SrPbSeS (space group P4/mmm) / G0W0 from r2SCAN, with spin-orbit coupling where it matters, at 300 K / m*_DOS (holes, G0W0) 0.21 m0
HfW2O8 (space group P-3m1), start: r²SCAN, carriers: holes / G0W0 from r2SCAN, with spin-orbit coupling where it matters, at 300 K / m*_DOS (holes, G0W0) 13.65 m0
Y2Zr4O11 (space group Cm), start: r²SCAN, carriers: holes / G0W0 from r2SCAN, with spin-orbit coupling where it matters, at 300 K / m*_DOS (holes, G0W0) 4.49 m0
ScSbS3 (space group R3m) / G0W0 from r2SCAN, with spin-orbit coupling where it matters, at 300 K / m*_DOS (holes, G0W0) 1.61 m0